polar orthorhombic (Pca21) ZrO2 with Ti on 6.25% of the cation sites ((001) film at -1% biaxial strain, one quasi-random Zr30Ti2O64 cell, uniform polarization reversal with oxygen crossing the cation planes, through Pbcm) was studied in r²SCAN (remark: the same calculation in r2SCAN+rVV10 missed its lab check; real films switch at far lower fields), where its intrinsic coercive field from the maximum slope of the switching path, forward equals 13.5 MV/cm and its intrinsic coercive field for backward switching, from the steepest slope of the energy path equals 13.5 MV/cm.